SevenNet-0 (machine-learned potential) predicts that Zr2PbBaO6 (#38) has a mean atomic volume of 15 A^3/atom.